DFT results

According to r2SCAN ΔSCF on HSE06 geometries, an O atom (bonded to 1 H at 0.97 Å and 3 Hf at 2.21 to 2.83 Å; bonded to the added H; 1.8 Å into the amorphous HfO2 from the interface) at an O vacancy with added H (charge +3; 0.9 Å into the amorphous HfO2 from the interface) in a stack of amorphous HfO2 on amorphous SiO2 (remark: atoms' shifts narrowly missed their lab check; one small model of the interface; includes a wider rearrangement of the stack; atoms move off their sites; the passivant doesn't stay bonded at the defect) has a core-level O 1s binding-energy shift (relative to the mean line inside the amorphous HfO2 without the defect) of 2.43 eV.
At the harmonic transition-state theory on optB88-vdW//rev-vdW-DF2 level, CH3CH2I* → CH2CH2I* + H* on Rh(111) at a MeCp precoverage of 1.9 nm⁻² (1.57 nm² surface supercell) (remark: the same calculation in rev-vdW-DF2 missed its lab check on clean surfaces' barriers; only an estimate, as no saddle converged; may be too fast, as any rise to the separated fragments isn't counted; a reactant or product has no intact minimum; further bonds break past the saddle) shows a log10 of the forward rate constant in s⁻¹ (200 °C) of 2.8, a log10 of the forward rate constant in s⁻¹ (300 °C) of 4.5 and a log10 of the forward rate constant in s⁻¹ (400 °C) of 5.7.
At the r2SCAN+rVV10 level, Ar in an interstitial position (Ar_i) in zincblende cadmium telluride shows a Bader charge of the Ar atom (defect charge 0) of -0.11 e.
According to transition-state theory on RPBE with r2SCAN+rVV10's prefactor, a carbon adatom on niobium (100) (remark: the same calculation in r2SCAN+rVV10 missed its lab check on barriers) has a rate per path of hopping in the easiest direction (25 °C) of 2.3e-18 s⁻¹, a rate per path of hopping in the easiest direction (100 °C) of 3.4e-12 s⁻¹, a rate per path of hopping in the easiest direction (250 °C) of 3.8e-05 s⁻¹ and a rate per path of hopping in the easiest direction (400 °C) of 0.31 s⁻¹.
According to r2SCAN+rVV10//rev-vdW-DF2, the reaction Mo(CO)6* → Mo(CO)5* + CO* on Si-terminated tetragonal MoSi2(112) precovered with 6.1 Cl per nm² (1.65 nm² surface supercell) (remark: the same calculation in rev-vdW-DF2 missed its lab check on clean surfaces' barriers; the surface itself rearranges; the search may have missed a lower arrangement of the layer; may include a further rebuilding of the surface) has an activation barrier from the adsorbed reactant of 1.59 eV and an energy of the transition state relative to the gas-phase reactant of 1.00 eV.
At the HSE06 level, the Ag-Mg pair (AgZn–MgZn) in wurtzite zinc oxide (P6_3mc) (charge +1, spin 1, about C1 symmetry, nucleus: O with 3 Zn at 1.96 to 2.01 Å and 1 Ag at 2.08 Å, 2.08 Å from the atom with the most spin) shows a net p spin on the atom (in its PAW sphere) of 0.184 electrons.
At the RPBE + transition-state theory with r2SCAN vibrations level, the W vacancy in C11b-WSi2(112) (Si termination) (lowest-energy surface reconstruction found within the (1×1) cell) (remark: the same calculation in r2SCAN missed its lab check on pure metals' adatoms; its lowest form is Si vacancy plus W vacancy plus Si adatom; a lower path may exist; may depend on the cell's size; this form of the face wouldn't be stable in equilibrium) shows a log10 of the defect's own diffusion coefficient in cm²/s at 300 °C (along [11-1]) of -37.2.
At the RPBE-D3//r2SCAN+rVV10 level, ClF3 on hydroxylated β-Ga2O3(010) (5.8 terminal and 5.8 bridging OH per nm²) (associative (non-dissociative) adsorption at 0.73 nm⁻²) (remark: not checked against measurements; partly dissociated, with a bond stretched by over 18%; at best metastable, as a reacted form is lower in r2SCAN+rVV10) shows an adsorption energy (negative if bound) of -0.94 eV.
At the HSE06 level, a C vacancy near the interface of nitrided SiO2 on the polar faces of 4H-SiC (1.3 Å into the 4H-SiC from interface 1, the Si face, (0001), of 4H-SiC against nitrided SiO2, at a site bonded to 4 Si) (remark: one site in one model; this method missed its lab check) shows an isotropic Si-29 hyperfine coupling of the atom with the most spin (charge state -1) of -393.0 MHz.
At the HSE06 on r2SCAN geometries level, an O atom (bonded to 3 Zn; 2.51 Å from the defect) at an O vacancy holding one H (charge -1; as H on metal; the missing O was bonded to 2 Ga and 1 Zn; nearest metals Ga at 1.7 Å, Ga at 2.0 Å, Zn at 2.2 Å, Ga at 3.6 Å and Ga at 3.6 Å) in amorphous Ga-Zn oxide (Ga:Zn = 1:1) (remark: such values missed their lab check; a learned potential made the glass; metals trap two of the electrons) shows a quadrupole coupling C_Q of ¹⁷O of 3.70 MHz.
According to HSE06 on r2SCAN geometries, an In atom (bonded to 5 O; to 4 O without the defect; 2.73 Å from the defect) at interstitial H (charge +1; as a hydroxyl; nearest metals Ga at 2.4 Å, Zn at 2.6 Å, In at 2.7 Å, Ga at 3.2 Å and Zn at 3.3 Å) in low-density amorphous InGaZnO4 (4.75 g/cm³) (remark: such values missed their lab check, which had only other elements; a learned potential made the glass; includes a lasting rearrangement of the glass) has a quadrupole coupling C_Q of ¹¹⁵In of -332 MHz.
According to HSE06, an O vacancy (VO) in θ-alumina (C2/m) (O sublattice position coordinated by 3 Al atoms, mean separation 1.83 Å, total spin magnetization 0 μB (charge state +2), 1 μB (charge state +1)) (remark: one charge is never the lowest (negative U)) has a mass-weighted displacement ΔQ between the charge states (+2/+1) of 6.48 amu^½ Å and a largest displacement of an atom between the charge states (+2/+1) of 1.14 Å.